First-principles data

Nb4N3 in I4/mmm, vacancy-assisted Fe migration, on Nb's site, paired with a vacancy of Nb by r²SCAN -> net Bader charge of the Fe atom in the transition state 0.68 e, μ(Fe) at the transition state 3.04 μ_B, saddle-point relaxation volume -3.8 Å3, shortest Fe-N interatomic distance at the saddle point 2.18 Å, shortest Fe-Nb interatomic distance at the saddle point 2.79 Å
niobium nitride in P-6m2, vacancy-assisted Fe migration, on N's site, paired with a vacancy of N by r²SCAN -> Bader charge on Fe in the most stable configuration -1.09 e, magnetic moment of the iron atom in the minimum-energy configuration 0 μ_B, ΔV_rel (ground state) 9.1 Å3, nearest iron-nitrogen separation in the lowest-energy state 2.09 Å, nearest iron-niobium separation in the lowest-energy state 2.20 Å